Simulation summary

Compound & Space group & System & Functional & Result \\
\hline
aluminum thiophosphate & I-4, #82 & - & PBEsol & lowest zone-center optical phonon frequency (negative if imaginary) 101.0 1/cm; one-third of the trace of the high-frequency dielectric tensor 5.495; n_avg (long-wavelength limit, mean over directions) 2.344; extraordinary minus ordinary refractive index 0.037 \\
CsCd4P2As & P4/mmm, #123 & - & SevenNet-0+D3(BJ) (machine-learned potential) & lowest zone-center optical phonon frequency (negative if imaginary) 34.12 1/cm \\
MgScPtAu & F-43m, #216 & on the lattice of MgScPtCu & LDA & lowest zone-center optical phonon frequency (negative if imaginary) 91.69 1/cm \\
Mg4Se3Te & R3m, #160 & - & BEEF-vdW & lowest zone-center optical phonon frequency (negative if imaginary) 33.52 1/cm \\
Cd4Hg4S7Se & P3m1, #156 & - & Stillinger-Weber (force field) & lowest zone-center optical phonon frequency (negative if imaginary) 24.67 1/cm \\
Ba2TeH2 & P-3m1, #164 & at 8 GPa & PBEsol & lowest zone-center optical phonon frequency (negative if imaginary) 82.14 1/cm; one-third of the trace of the high-frequency dielectric tensor 6.297; n_avg (long-wavelength limit, mean over directions) 2.509 \\
Ti2MoAlN2 & Imm2, #44 & at 16 GPa & r2SCAN & lowest zone-center optical phonon frequency (negative if imaginary) 157.8 1/cm \\
Sn3S2BrCl & Cm, #8 & on the lattice of Pb3S2BrCl & PBEsol & lowest zone-center optical phonon frequency (negative if imaginary) 22.40 1/cm \\
tungsten disulphide & P6_3mc, #186 & - & rVV10 & lowest zone-center optical phonon frequency (negative if imaginary) 26.21 1/cm \\
Na3H2F & P-3m1, #164 & - & r2SCAN & lowest zone-center optical phonon frequency (negative if imaginary) 112.0 1/cm; one-third of the trace of the high-frequency dielectric tensor 2.465; n_avg (long-wavelength limit, mean over directions) 1.570; extraordinary minus ordinary refractive index -0.040 \\
cadmium thiogallate & P-42m, #111 & - & HSE06 & lowest zone-center optical phonon frequency (negative if imaginary) 73.67 1/cm \\
PdNi2Al & P4/mmm, #123 & -0.5% uniaxial strain along [001] & PBEsol & lowest zone-center optical phonon frequency (negative if imaginary) 154.6 1/cm \\